Simulation summary

Cu3Bi (I4/mmm) (on the lattice of Ni3Bi) was studied in DFT (r2SCAN), where its density of electronic states g(E) within roughly 0.2 eV on either side of the Fermi level equals 0.316 states/eV per atom and its average electron speed at the Fermi level equals 9.286 10⁵ m/s.